First-principles data

With rev-vdW-DF2, we obtain for VRuPtAu in Pmmm an average volume per atom of 14.8 A^3/atom. With PET-OMat-S (machine-learned potential), we obtain for Mg6TiO8 in Fm-3m an average volume per atom of 10.3 A^3/atom.